Calculations on a (100) slab of Y2CO (No. 141) with RPBE yield an E_ads(N) from RPBE of -0.54 eV.

Calculations on BaAg2SiSe4 (No. 121) with r2SCAN+rVV10 yield a ΔEf of -0.92 eV/atom.

Calculations on Sc2VC2 (No. 164) with DFT (r2SCAN) yield a V/N of 13.4 Å³ per atom.

With hybrid DFT (HSE06), we obtain for TeSe3O (No. 1) a calculated minimum direct band gap of 2.11 eV.